Formula & Theory & DMC correction to the cohesive energy [eV/atom] \\
\hline
mazorite (Ba3(PO4)2) & diffusion Monte Carlo on cohesion (with LDA's fixed nodes, against r2SCAN) & -0.09 \\